Computed values

| Formula | Space group | Functional | Remark | Energy of mixing from CdNi2O4 and ZnNi2O4 in the Fd-3m structure [meV/atom] |
|---|---|---|---|---|
| ZnCdNi4O8 | F-43m, no. 216 | PET-OMat-S (machine-learned potential) | doubtful: the cell and its end members may not have kept one structure | 12.85 |